{"compound": "triclinic Ge7Si9", "space_group": "P1", "method": "r2SCAN + spin-orbit coupling", "valence spin splitting [meV]": 0.00, "conduction spin splitting [meV]": 0.00}
{"compound": "rhombohedral Co2Fe3O24P6W", "space_group": "R3", "method": "r2SCAN+U", "sizes of spin moments (with spin-orbit coupling, Co) [μB]": 2.67, "sizes of spin moments (with spin-orbit coupling, Fe) [μB]": 4.01, "sizes of spin moments (with spin-orbit coupling, W) [μB]": 0.42, "net spin moment (with spin-orbit coupling) [μB per formula unit]": 4.05}
{"compound": "tetragonal Co2GeNi", "space_group": "I4/mmm", "method": "r2SCAN + spin-orbit coupling", "spin magnetisation [T]": 0.91}
{"compound": "tetragonal Nb2RuTa", "space_group": "P4/mmm", "method": "r2SCAN meta-GGA", "volume [Å³/atom]": 17}
{"compound": "cubic Ag7Au", "space_group": "Fm-3m", "method": "r2SCAN meta-GGA", "remark": "metallic, and in good metals electrons carry most of the heat", "bulk over shear modulus": 3.72, "longitudinal sound speed [km/s]": 3.60, "transverse sound speed [km/s]": 1.60, "mean sound speed [km/s]": 1.81, "Debye temperature [K]": 208, "minimum lattice thermal conductivity [W/(m K)]": 0.57}
{"compound": "tetragonal InPd15Sn4", "space_group": "P4/mmm", "method": "r2SCAN meta-GGA", "interband ε2 (3 eV)": 12, "interband ε2 (5 eV)": 5.3}
{"compound": "orthorhombic Al3Sr", "space_group": "Pmmn", "method": "r2SCAN meta-GGA", "volume [Å³/atom]": 23}
{"compound": "triclinic C18H10Cl4N2", "space_group": "P-1", "method": "r2SCAN+rVV10", "formation energy [eV/atom]": 0.0}
{"compound": "La2PtGa7", "space_group": "P4mm", "method": "r2SCAN meta-GGA", "remark": "metallic, and in good metals electrons carry most of the heat", "bulk over shear modulus": 2.22, "longitudinal sound speed [km/s]": 4.15, "transverse sound speed [km/s]": 2.20, "mean sound speed [km/s]": 2.46, "Debye temperature [K]": 269, "minimum lattice thermal conductivity [W/(m K)]": 0.64}
{"compound": "trigonal Cl9Cs3NaPu2", "space_group": "P-3m1", "method": "r2SCAN+rVV10", "states at Fermi level with spin-orbit coupling [per eV per atom]": 0.37}
{"compound": "Sr2ScWO6", "space_group": "R-3", "method": "r2SCAN+U", "mean spins with what they induce (W) [μB]": 1}
{"compound": "monoclinic La2MgMnO8Sr2", "space_group": "C2/m", "method": "r2SCAN+U", "mean Bader charge (Sr) [e]": 1.59, "mean Bader charge (La) [e]": 2.09, "mean Bader charge (Mg) [e]": 1.74, "mean Bader charge (Mn) [e]": 1.99, "mean Bader charge (O) [e]": -1.39}